{"formula": "Mg6Ag5Bi", "sg": "Immm, #71", "xc": "r2SCAN meta-GGA", "Ag 4d PDOS per atom integrated over occupied states": 9.9, "Ag 4d-band center vs. E_F (occupied states) [eV]": -5.41, "Bi 6s PDOS per atom integrated over occupied states": 1.9, "Bi 6s-band center vs. E_F (occupied states) [eV]": -11.60, "Bi 6p PDOS per atom integrated over occupied states": 4.5, "Bi 6p-band center vs. E_F (occupied states) [eV]": -3.52}
{"formula": "Na4V2(PO4)3", "sg": "Cc", "xc": "r²SCAN+U", "V 3d PDOS per atom integrated over occupied states": 3.3, "V 3d-band center vs. E_F (occupied states) [eV]": -2.18, "P 3p PDOS per atom integrated over occupied states": 1.1, "P 3p-band center vs. E_F (occupied states) [eV]": -7.92, "O 2p PDOS per atom integrated over occupied states": 5.1, "O 2p-band center vs. E_F (occupied states) [eV]": -5.64}
{"formula": "AgBi3O6", "sg": "P2/m, #10", "xc": "r2SCAN meta-GGA", "Ag 4d PDOS per atom integrated over occupied states": 9.1, "Ag 4d-band center vs. VBM (occupied states) [eV]": -4.67, "Bi 6s PDOS per atom integrated over occupied states": 1.8, "Bi 6s-band center vs. VBM (occupied states) [eV]": -8.47, "Bi 6p PDOS per atom integrated over occupied states": 1.3, "Bi 6p-band center vs. VBM (occupied states) [eV]": -3.75}
{"formula": "Sc3InO", "sg": "Imma, #74", "xc": "r2SCAN meta-GGA", "Sc 3d PDOS per atom integrated over occupied states": 1.8, "Sc 3d-band center vs. E_F (occupied states) [eV]": -1.82, "In 5s PDOS per atom integrated over occupied states": 1.2, "In 5s-band center vs. E_F (occupied states) [eV]": -6.04, "In 5p PDOS per atom integrated over occupied states": 2.7, "In 5p-band center vs. E_F (occupied states) [eV]": -2.17}